With r2SCAN+rVV10 with HSE06 band edges, we obtain for the TiTe2/single-layer MoSe2 junction (remark: this method failed a lab check: a barrier's change between two contacts, against spectra) an electron barrier of 1.142 eV and a hole barrier of 0.663 eV.

Calculations on In(101) on top of rock salt-structured LiF(001) with r2SCAN+rVV10 with HSE06 band edges yield an electron barrier of 5.89 eV.

With r2SCAN with HSE06 band edges, we obtain for NbB2 on c-BN(001) (remark: this method failed its lab check) an electron barrier of 2.78 eV and a hole barrier of 3.00 eV.

With r2SCAN with hybrid band edges, we obtain for amorphous Al0.6Nb0.4O1.9 on GaN (remark: a learned potential made the glass; this method failed a lab check: barrier for electrons) an electron barrier of 1.515 eV.

Calculations on Ga(010) on top of wurtzite-structured BeO(11−20) with r2SCAN+rVV10 with HSE06 band edges yield an electron barrier of 4.80 eV.

Calculations on BeCu deposited on β-Ga2O3(001) with r2SCAN with HSE06 band edges (remark: this method failed its lab check) yield an electron barrier of -0.13 eV and a hole barrier of 4.32 eV.

With r2SCAN+rVV10 with HSE06 band edges, we obtain for Cmcm YSi(010) on P-3m1 SnS2(0001) (remark: this method failed a lab check: a barrier's change between two metals on one substrate) an electron barrier of 0.31 eV and a hole barrier of 1.97 eV.

With r2SCAN with HSE06 band edges, we obtain for Tb on CdZnTe2(001) (remark: this method failed a lab check: a barrier's change between two contacts on one III–V crystal; this method failed a lab check: a barrier's change between two nitrides or other such compounds on Si or Ge; 4f levels left out) an electron barrier of 0.09 eV and a hole barrier of 1.39 eV.

With r2SCAN+rVV10 with HSE06 band edges, we obtain for Pm-3m VTc(111) on Pnma GeS(100) (remark: this method failed a lab check: a barrier's change between two metals on one substrate) an electron barrier of 0.99 eV and a hole barrier of 0.70 eV.

With r2SCAN+rVV10 with HSE06 band edges, we obtain for the Mo(100)/single-layer HfS2 junction (remark: the sheet didn't stay whole; this method failed a lab check: a barrier's change between two contacts, against spectra) an electron barrier of 0.429 eV and a hole barrier of 1.624 eV.

Calculations on YS on Si(111) with r2SCAN with HSE06 band edges (remark: this method failed its lab check) yield an electron barrier of 0.35 eV and a hole barrier of 0.77 eV.

Calculations on a film of amorphous Ta0.6Si0.4O1.4N0.6 on 4H-SiC with r2SCAN with hybrid band edges (remark: a learned potential made the glass; this method failed a lab check: barrier for electrons) yield an electron barrier of 0.091 eV.

Calculations on Yb deposited on CdS(000-1) with r2SCAN with HSE06 band edges (remark: this method failed a lab check: a barrier's change between two contacts on one III–V crystal; this method failed a lab check: a barrier's change between two nitrides or other such compounds on Si or Ge) yield an electron barrier of 0.13 eV and a hole barrier of 2.04 eV.

Experimentally, Cu on InAs has a Schottky barrier for holes of 0.38 eV ((110) face, 80 K, p-type, atomically clean or etched surface). With r2SCAN with HSE06 band edges, we obtain for Cu on InAs(110) (remark: this method failed a lab check: a barrier's change between two contacts on one III–V crystal; this method failed a lab check: a barrier's change between two nitrides or other such compounds on Si or Ge) an electron barrier of -0.49 eV and a hole barrier of 0.73 eV.

Calculations on Ru(10-10)/GaP(100) with r2SCAN+rVV10 with HSE06 band edges (remark: this method failed a lab check: a barrier's change between two metals on one substrate) yield an electron barrier of 1.53 eV and a hole barrier of 0.68 eV.

With r2SCAN with HSE06 band edges, we obtain for TiOs deposited on β-Ga2O3(001) (remark: this method failed its lab check) an electron barrier of 0.11 eV and a hole barrier of 4.07 eV.